crystal	symmetry	functional	remark	formation energy [eV/atom]	experimental value
cubic GaRhTiMg	F-43m	HSE06	-	-0.64	-
V2MoS5Te	P3m1	HSE06+D3(BJ)	doubtful: it includes the strain energy of another functional's geometry	-0.93	-
tetragonal ZnAgLiGeTe4	I-4	r2SCAN	-	-0.39	-
Mo3Ge	P4/mmm	PBEsol	-	0.08	Mo3Ge (Pm-3n): formation enthalpy -21 kJ/mol
rhombohedral LaSbO3	R3m	AM05	doubtful: it includes the strain energy of another functional's geometry	-2.28	-
tetragonal CuTa	P4/nmm	PET-OMat-S (machine-learned potential)	-	0.13	-
SrOs2O6	P-31m	r2SCAN	doubtful	-1.60	-
orthorhombic RuMgO4	Pnc2	PBEsol	-	-1.48	-
hexagonal HgSnSeTe	P-6m2	LDA	doubtful: it includes the strain energy of another functional's geometry	-0.07	-
marcasite-type NiAs2	-	PBEsol	-	-0.30	-
TaNbTe2	P-62m	MACE-MPA-0 (machine-learned potential)	doubtful: it relaxed to a cell whose proportions differ from the given one's by over 8%	-0.02	-
tetragonal NaScBa2O4	P4/mmm	MACE-MPA-0 (machine-learned potential)	-	-2.66	-
cubic InZnAuY	F-43m	PET-OMAD-S (machine-learned potential)	-	-0.56	-
rhombohedral GaNi2La	R-3m	rSCAN	doubtful: it includes the strain energy of another functional's geometry	-0.51	-
monoclinic Zn3CdSe2Te2	Pm	LDA	doubtful: it includes the strain energy of another functional's geometry	-0.47	-
tetragonal GaAgNi2	I4/mmm	LDA	doubtful: it includes the strain energy of another functional's geometry	-0.13	-
orthorhombic Ir2TaSc	Cmmm	MACE-MPA-0 (machine-learned potential)	-	-0.73	-
Hf3Ta2NbC6	P-3m1	r2SCAN	-	-0.97	-
monoclinic ScB3N4	Pm	r2SCAN	-	-1.08	-
hexagonal CdRbSb	P63/mmc	MACE-MPA-0+D3(BJ) (machine-learned potential)	-	-0.34	-
rhombohedral Al2GaScO6	R3m	PBEsol	-	-2.83	-
orthorhombic Mg2Sr2SiGe	Pmc21	r2SCAN	-	-0.55	-
trigonal SnGePb	P3m1	LDA	-	0.20	-
orthorhombic Hg3Sc6CdMg2	Cmmm	r2SCAN	-	-0.34	-